Computed values

a-InGaZnO4 obtained at a quenching rate of 270 K ps⁻¹, Ga atom (bonded to 4 O at 1.81 to 1.90 Å), pristine, quenched model 8 by r2SCAN (remark: such values missed their lab check; a learned potential made the glass) => ⁷¹Ga quadrupolar coupling constant C_Q -12.1 MHz, EFG asymmetry parameter η 0.81
amorphous In-Ga-Zn-O (In:Ga:Zn = 1:3:2), Ga atom (bonded to 4 O at 1.81 to 1.88 Å) (the lower in coupling of 2 such), pristine, quenched model 7 by HSE06 on r2SCAN geometries (remark: such values missed their lab check; a learned potential made the glass) => ⁷¹Ga quadrupolar coupling constant C_Q -13.1 MHz
Ga2O3 in the amorphous phase, Ga atom (bonded to 4 O; 3.10 Å from the defect) at an O vacancy holding two H (charge +2; as one H on metal and a hydroxyl; the missing O was bonded to 3 Ga; nearest metals Ga at 1.8 Å, Ga at 1.8 Å, Ga at 2.6 Å, Ga at 3.1 Å and Ga at 3.5 Å) by r2SCAN (remark: such values missed their lab check; a learned potential made the glass) => ⁷¹Ga quadrupolar coupling constant C_Q -13.3 MHz, EFG asymmetry parameter η 0.39
amorphous In-Ga-O with In:Ga = 1:1, Ga atom (neighbours O at 1.82, 1.88, 1.94, 2.00 and 2.01 Å; nearest metal Ga at 2.99 Å; 2.38 Å from the defect) at interstitial H (charge +1; as a hydroxyl; nearest metals Ga at 2.4 Å, Ga at 2.5 Å, In at 2.5 Å, In at 2.6 Å and Ga at 3.1 Å) by LAK on r2SCAN geometries (remark: such values missed their lab check; a learned potential made the glass) => ⁷¹Ga quadrupolar coupling constant C_Q -17.8 MHz, EFG asymmetry parameter η 0.47